Computed values

Crystal, Case, Method, Remark, Result
substitutional In on an Hf site near the amorphous HfO₂/amorphous In₂O₃ interface, "0.4 Å from interface 1 in a-HfO₂, coordinated by 6 O", hybrid DFT (HSE06), one site in one model; this method missed its lab check, isotropic 17O hyperfine parameter at the most spin-polarized atom in charge state 0 -51.5 MHz
interstitial oxygen close to the interface of o-Hf₀.₅Zr₀.₅O₂(100) with amorphous Al₂O₃, "4.1 Å from interface 1 in a-Al₂O₃, bonded to 3 Al for q = 0 and to 3 Al for q = -2", hybrid DFT (HSE06), one site in one model; its depth differs with its charge; this method missed its lab check, isotropic 17O hyperfine parameter at the most spin-polarized atom in charge state -1 -76.6 MHz
interstitial O near the a-ZrO₂/a-Al₂O₃ interface, "site in a-ZrO₂ at 3.2 Å from interface no. 2, bound to 2 O in the +2 state and to 3 Zr in the -2 state", hybrid DFT (HSE06), one site in one model; this method missed its lab check, isotropic 17O hyperfine parameter at the most spin-polarized atom in charge state +1 -53.4 MHz
Si dangling bond (backed by three C) with added O near the interface of nitrided SiO2 on the polar faces of 4H-SiC, "0.7 Å inside 4H-SiC at interface 1 with nitrided SiO₂ (Si face, (0001))", hybrid DFT (HSE06), one site in one model; this method missed its lab check, isotropic 17O hyperfine parameter at the most spin-polarized atom in charge state 0 -36.2 MHz
an O vacancy with Mg in place of Hf beside it near the interface of monoclinic HfO2(001) on amorphous SiO2, 0.2 Å into the monoclinic HfO2 from interface 1, hybrid DFT (HSE06), one site in one model; this method missed its lab check, isotropic 17O hyperfine parameter at the most spin-polarized atom in charge state +1 -38.7 MHz
interstitial O near the a-La₂O₃/a-SiO₂ interface, "4.8 Å deep in a-SiO₂ from interface 2, 1 O + 1 Si bonded in charge state 0, 2 Si bonded in charge state -2", hybrid DFT (HSE06), one site in one model; this method missed its lab check, isotropic 17O hyperfine parameter at the most spin-polarized atom in charge state -1 -44.4 MHz
regular O atom (as a self-trapping site) near the interface of amorphous Al2O3 on amorphous InGa3Zn2O8, "1.9 Å from interface 2 in a-Al₂O₃, coordinated by 2 Al", hybrid DFT (HSE06), one site in one model; this method missed its lab check, isotropic 17O hyperfine parameter at the most spin-polarized atom in charge state +1 -64.4 MHz